First-principles data

transition-state theory on optB88-vdW//r²SCAN+rVV10 (no better than guessing on published processes) predicts that the initial uptake of (benzene)(1,3-cyclohexadiene)ruthenium with no inhibitor on amorphous WO3 (a proxy for native W oxide) versus amorphous SiO2 at OH surface densities of 4.1 and 4.1 nm⁻² respectively (at 10 Pa precursor) (remark: r2SCAN+rVV10 missed its lab check on sticking probabilities; first steps on ideal surfaces, not a film's selectivity; one patch of a glass that a learned potential made; the limits are for a further step that takes 1 s or no time; the slab has a lower form; this approach missed its lab check on selectivity; uptake on SiO2 may be too low; uptake on oxidised W may be too low) has a lower limit of log10 of the uptake rate on oxidised W over that on SiO2 at 150 °C of -5.4, a lower limit of log10 of the uptake rate on oxidised W over that on SiO2 at 250 °C of -7.5, a lower limit of log10 of the uptake rate on oxidised W over that on SiO2 at 350 °C of -7.9, an upper limit of log10 of the uptake rate on oxidised W over that on SiO2 at 150 °C of 1.1, an upper limit of log10 of the uptake rate on oxidised W over that on SiO2 at 250 °C of 4.5 and an upper limit of log10 of the uptake rate on oxidised W over that on SiO2 at 350 °C of 6.8.